Within r2SCAN-D4//ωB97X-D3(BJ), the reaction RhF2Cl(g) + e⁻ → RhFCl(g) + F⁻(g) (remark: not checked against measurements) is found to have a thermodynamic threshold energy at 0 K of 0.13 eV.
Within PBE0-D3(BJ)//ωB97X-D3(BJ), dissociative electron attachment to gas-phase YCl3 yielding YCl2⁻ + Cl (remark: not checked against measurements) is found to have a thermodynamic threshold energy at 0 K of 3.88 eV.
Within ωB97M-V//ωB97X-D3(BJ), the gas-phase dissociative ionization e⁻ + GaMe(OH) → GaMe + OH⁺ + 2 e⁻ (remark: not checked against measurements) is found to have a thermodynamic threshold energy at 0 K of 15.81 eV.
the gas-phase ion-pair formation e⁻ + GaMe(iBu) → GaMe⁺ + iBu⁻ + e⁻ was studied in PBE0-D3(BJ)//ωB97X-D3(BJ) (remark: not checked against measurements), where its thermodynamic threshold energy at 0 K equals 9.10 eV.
Within ωB97M-V//ωB97X-D3(BJ), the gas-phase ion-pair formation e⁻ + Ni(CO)3(PF3) → Ni(CO)2(PF3)⁻ + CO⁺ + e⁻ (remark: not checked against measurements) is found to have a thermodynamic threshold energy at 0 K of 14.16 eV.
Within ωB97M-V//ωB97X-D3(BJ), dissociative electron attachment to gas-phase Nb(O)H3 yielding Nb(O)H2⁻ + H (remark: not checked against measurements) is found to have a thermodynamic threshold energy at 0 K of 1.37 eV.
the B(OH)⁺ + Cl + 2e⁻ channel in electron ionization of gaseous BCl(OH) was studied in ωB97M-V//ωB97X-D3(BJ) (remark: not checked against measurements), where its thermodynamic threshold energy at 0 K equals 12.75 eV.
Within PBE0-D3(BJ)//ωB97X-D3(BJ), the gas-phase dissociative ionization e⁻ + BMe2(OCH2CF3) → BMe(OCH2CF3) + CH3⁺ + 2 e⁻ (remark: not checked against measurements) is found to have a thermodynamic threshold energy at 0 K of 14.29 eV.
Within CCSD(T)//ωB97X-D3(BJ), the gas-phase electron-impact dissociative ionization FCN + e⁻ → F⁺ + CN + 2e⁻ (parent molecule: cyanogen fluoride) is found to have a thermodynamic threshold energy at 0 K of 22.52 eV.
Within B2GP-PLYP-D3(BJ)//ωB97X-D3(BJ), the RuBr2⁺ + Br + 2e⁻ channel in electron ionization of gaseous RuBr3 (remark: not checked against measurements; a ground state's spin is unsure) is found to have a thermodynamic threshold energy at 0 K of 11.31 eV.
Within ωB97M-V//ωB97X-D3(BJ), the gas-phase dissociative ionization e⁻ + SeMe(iPr) → Se(iPr) + CH3⁺ + 2 e⁻ (remark: not checked against measurements) is found to have a thermodynamic threshold energy at 0 K of 12.36 eV.
the gas-phase ion-pair formation e⁻ + WF5(OEt) → WF5⁻ + OEt⁺ (rearranged) + e⁻ was studied in B2GP-PLYP-D3(BJ)//ωB97X-D3(BJ) (remark: not checked against measurements), where its thermodynamic threshold energy at 0 K equals 8.12 eV.